First-principles data

- KCuGaF6 [No. 14]: DFT-r2SCAN rms atomic displacement of potassium per Cartesian direction at 0 K 0.069 Å, rms atomic displacement of copper per Cartesian direction at 0 K 0.045 Å, rms atomic displacement of gallium per Cartesian direction at 0 K 0.039 Å, rms atomic displacement of fluorine per Cartesian direction at 0 K 0.066 Å
- RbLuSe2 [No. 166]: r2SCAN+rVV10 first-neighbor distance r(Lu–Se) 2.83 Å, first-neighbor distance r(Rb–Se) 3.38 Å
- K7Fe5S10 [C2/c]: r2SCAN+rVV10 phonon free energy F_ph(50 K) 33 meV per atom, phonon free energy F_ph(100 K) 29 meV per atom, phonon free energy F_ph(200 K) 9 meV per atom, phonon free energy F_ph(298 K) -21 meV per atom, phonon free energy F_ph(600 K) -155 meV per atom, phonon free energy F_ph(1000 K) -392 meV per atom
- BaLa2Ti3O10 [No. 63]: DFT-r2SCAN low-frequency dielectric constant 76.6